Simulation summary

Ti2V2SnC3 (P6_3/mmc) | r²SCAN | formation enthalpy -0.70 eV per atom
MoAlSi (Fdd2) | r²SCAN+rVV10 | formation enthalpy -0.40 eV per atom
CaSnF6 (P4_2/mcm) | r²SCAN+rVV10 | formation enthalpy -3.36 eV per atom
Ga8Sb3Se8 (P-3) | r²SCAN+D4 | formation enthalpy -0.55 eV per atom
LaIrPO (P4/nmm) | r²SCAN | formation enthalpy -2.19 eV per atom
Au8GeAs15 (P1) | r²SCAN | formation enthalpy -0.01 eV per atom
BiInTeO6 (P312) | r²SCAN | formation enthalpy -1.39 eV per atom
V3S4 (C2/m) | r²SCAN | formation enthalpy -1.30 eV per atom